[HSE06-D3(BJ)//r2SCAN+rVV10] a-HfO2 with an OH site density of 6.7 sites/nm², reaction O-H* + HfCp(NMe2)3 → O-Hf(C5H5)(NMe2)2* + HNMe2 (HfCp(NMe2)3 = (cyclopentadienyl)tris(dimethylamido)hafnium) at a full inhibitor layer of ethanethiol (bound by EtSH + OH* → C2H5S* + H2O; 3.3 per nm²), less one molecule per cell,, in-plane cell area 1.19 nm² (remark: not checked against measurements; a lower path may exist; one patch of a glass that a learned potential made): ΔETS (vs. separated reactants) = 0.00 eV, activation barrier from the adsorbed state = 1.46 eV, inhibitor-induced shift in transition-state energy (inhibited minus uninhibited surface, each at its best site) = 1.74 eV
[hybrid DFT (HSE06)] diamond cubic Si in Fd-3m, interstitial Y, charge 0, spin 3/2, about Td symmetry, nucleus: Si with 4 Si at 2.30 to 2.50 Å and 1 Y at 2.57 Å, 2.57 Å from the atom with the most spin, mean of 4 alike (remark: the ground state is unsure; probably depends on the cell's size; the isotropic part lacks core polarization): weakest principal silicon-29 hyperfine coupling = -24.4 MHz, ²⁹Si hyperfine parameter A2 (principal values ordered by magnitude) = -24.4 MHz, ²⁹Si A-tensor eigenvalue of greatest magnitude = -27.8 MHz
[harmonic transition-state theory on r2SCAN+rVV10//rev-vdW-DF2] reaction Ru(Me-amd)2(CO)2* + O* → Ru(Me-amd)2(CO)* + CO2* on Ru(0001), Me-amd: N,N'-dimethylacetamidinate (remark: the same calculation in rev-vdW-DF2 missed its lab check on barriers; only an estimate, as no saddle converged): log10(kf/s⁻¹) at 200 °C, per site at unit coverages = -1.6, log10(kf/s⁻¹) at 300 °C, per site at unit coverages = 0.9, log10(kf/s⁻¹) at 400 °C, per site at unit coverages = 2.6, base-10 logarithm of the per-site reverse rate constant in s⁻¹ at 300 °C and unit coverages = 2.6
[scalar-relativistic ωB97M-V] isolated neutral Na–Ru diatomic system, lowest-energy state found, zero impact parameter, as a function of c.m. collision energy (remark: not checked against measurements): apsis of the collision at 1 eV = 1.931 angstrom, apsis of the collision at 3 eV = 1.755 angstrom, apsis of the collision at 10 eV = 1.478 angstrom, apsis of the collision at 30 eV = 1.231 angstrom, apsis of the collision at 100 eV = 0.955 angstrom, apsis of the collision at 300 eV = 0.708 angstrom
[B2GP-PLYP-D3(BJ)//ωB97X-D3(BJ)] gas-phase ion-pair formation e⁻ + Si(NC4H8) → Si⁻ + NC4H8⁺ (rearranged) + e⁻, ligand: pyrrolidino (remark: not checked against measurements): Eth (thermochemical, 0 K) = 7.82 eV
[transition-state theory on rev-vdW-DF2//r2SCAN+rVV10] amorphous Si2N2O with 1.7 × 10¹⁴ NH2/cm², 3.4 × 10¹⁴ OH/cm² and 3.4 × 10¹⁴ NH/cm², etch step (*NH)2(*O)Si(OH) + HCl(g) → (*NH)(*O)SiCl(OH) + *NH2 (HCl breaking the Si-N back bond), at the silicon atom that originally has 1.62 and 1.66 Å Si-O bonds and 1.70 and 1.73 Å Si-N bonds, losing the 1.73 Å bond, 1.18 nm² per cell (remark: r2SCAN+rVV10 missed its lab check on barriers; a higher saddle may lie on the way; its edge-sharing tetrahedra may be unusually reactive; one patch of a glass that a learned potential made; one site of one small amorphous model; the saddle covers only a later part of the step; the surface is metastable, as it has a lower form): log10(r/s⁻¹) for barrier crossing per vacant site from the gas at 1 Torr and 250 °C = 0.3, log10(r/s⁻¹) for barrier crossing per vacant site from the gas at 1 Torr and 600 °C = 1.1
[DFT (r2SCAN)] Ti5Si3 in P63/mcm, Co migration by the vacancy mechanism, on Ti's site, paired with a vacancy of Ti (remark: not checked against measurements): vacancy–solute binding energy, positive for attraction = 0.07 eV
[RPBE ΔSCF on r2SCAN+rVV10 geometries] clean NiAl(110), surface Al atom (bonded to 6 Ni and 3 Al, and to O of the adsorbate; level with the adsorbate-free surface's top heavy atom; one of 2 alike) beside reacted acetic acid (split into C2H3O (on Al and Ni) and OH (on Al and Ni)), surface coverage 1.08 nm⁻² (remark: its lab check passed, but had no case like this; its calibration, in a metal, may not carry over; other products may be lower): Al 2p3/2 core-electron binding energy (CEBE) from EF on a scale anchored to one measured line = 72.88 eV
[PBEsol on r2SCAN geometries] bare Mo(110), one impact of a neutral 25 eV F atom, incident along the normal, aimed at a point 0.1 Å from the highest Mo atom, on a line that passes 0.10 Å from Mo at the top and 1.47 Å from Mo 2.1 Å below the top, slab at 0 K, at the moment of the greatest force on the projectile (remark: not checked against measurements; one trajectory, not a mean): PE vs. resting slab + distant projectile = 20.06 eV
[DFT-PBEsol] rhodium metal in Fm-3m, #225, substitutional Sb (Rh site) at the 1/2⟨110⟩ dislocation of 60° character, dislocation with b = 1/2⟨110⟩ lying along ⟨110⟩ in the (111) slip plane, defect–image distance 8.0 Å along the line: shortest bond length of Sb at the dislocation core = 2.62 angstrom, Löwdin charge on Sb at the dislocation core = 0.12 e, distance r from the core center, most stable site = 3.0 angstrom, excess Voronoi volume of the lowest-energy site, evaluated in the undecorated dislocation core = 7.3 %
[PBE0-D3(BJ)] the gas-phase reaction SiMe3(NC4H8) + NH3 → SiMe3(NH2) + pyrrolidine, NC4H8: pyrrolidino (remark: not checked against measurements; the barrier from the reactants' complex may be much higher): HTS − ΣH(separated reactants) at 298 K, one step = 121.3 kJ/mol, ΔS^‡ of the elementary step at 298 K and 1 bar, vs. separated reactants = -167 J/(mol K)
[DFT-PBEsol] Mg/W co-substituted Pca2₁ ZrO2 (Mg on 3.12% of cation sites, W on 3.12% of cation sites), at zero stress, single quasirandom Zr30MgWO64 supercell without domain walls, tensor axes: 1 long axis, 3 along P (P = 0 in fluorite) (remark: not checked against measurements): piezoelectric coefficient d33 = -2.5 pm/V, piezoelectric coefficient d31 = -3.9 pm/V, piezoelectric coefficient d32 = -2.9 pm/V, piezoelectric coefficient d15 = -3.9 pm/V, piezoelectric coefficient d24 = 9.8 pm/V, effective piezoelectric coefficient d33,f of a clamped film along c = -4.59 pm/V